crystal, system, theory, "nearest-neighbour In–S distance, charge state 0 [Å]", off-center displacement of In (charge state 0) [Å], "nearest-neighbour In–S distance, charge state -2 [Å]", off-center displacement of In (charge state -2) [Å]
stibnite (Sb2S3), "indium on the antimony site (In_Sb), 4c Wyckoff site, 5 S neighbors, mean distance 2.70 Å", DD-RSH-CAM, 2.49, 0.38, 2.88, 0.47